DFT results

HISS predicts that a vacant O site with NH introduced, located close to where amorphous SiO₂ meets amorphous InGaZnO₄ in model 2 (0.5 Å from interface 1 on the amorphous InGaZnO₄ side) (remark: one site in one model; the glass itself may hold the carrier; the passivant doesn't stay bonded at the defect; includes a wider rearrangement of the stack; an unsure charge correction; the same calculation in HSE06 missed its lab check) has a transition level above valence band of amorphous InGaZnO4 (+4/+3) of 0.21 eV.